First-principles data

At the rev-vdW-DF2//r2SCAN+rVV10 level, the reaction WF6 → WF5* + F* (dissociative adsorption) on bare Ru(0001) (1.01 nm² cell) (remark: r2SCAN+rVV10 missed its lab check on barriers; a higher saddle may lie on the way; the saddle covers only a later part of the step; the saddle covers only part of the step) shows a reverse barrier of 0.23 eV.
According to rev-vdW-DF2//r2SCAN+rVV10, the reaction O-MoCl4* + H2O2 → O-MoCl3(OOH)* + HCl (co-reactant's ligand exchange; following O-H* + MoCl5 → O-MoCl4* + HCl; the grafted Mo is bonded to one O of the surface) on α-cristobalite SiO₂(101) surface with a single-silanol density of 4.9 nm⁻² (periodic surface cell, 1.63 nm²) (remark: r2SCAN+rVV10 missed its lab check on barriers; a lower path may exist; other bonds change too; the saddle may be that of another motion) has a ΔE‡_rev (adsorbed products) of 0.27 eV and an effective energy barrier including the desorption step (largest climb from any state to any later state) of 0.94 eV.
According to HSE06-D3(BJ)//r2SCAN+rVV10, the reaction O-H* + ZnEt2 → O-ZnEt* + C2H6 (first ligand exchange) on OH/H₂O-terminated GaN(0001) in a 3:1 ratio over all outermost Ga atoms (periodic surface cell, 1.05 nm²) (remark: r2SCAN+rVV10 missed its lab check on barriers; a higher saddle may lie on the way; other bonds change too; the polar slab has an unscreened field; the saddle covers only a later part of the step; the saddle covers only part of the step) has a ΔE‡_rev (adsorbed products) of 0.25 eV.
At the HSE06-D3(BJ)//r2SCAN+rVV10 level, the etch step *Al + *NH2 + HCl(g) + H2O(g) → *Al-Cl + H2O(g) + NH3(g) (HCl turning NH2 into NH3, with H2O as the proton's relay) on (101̄0) surface of AlN with one NH₂ bonded to each outermost aluminum atom and one H to each outermost nitrogen atom (supercell cross-section 0.93 nm²) (remark: not checked against measurements; a higher saddle may lie on the way; the saddle covers only a later part of the step; the saddle covers only part of the step) shows a ΔE‡_rev (adsorbed products → TS) of 0.82 eV.